Simulation summary

Within mBEEF, AcAuO6Te (P312, no. 149) is found to have a cell volume per atom of 15.2 A^3/atom. Co4Pd (R-3m, no. 166) (spins ferromagnetic) was studied in optB88-vdW, where its magnetization M equals 1.39 μB/atom.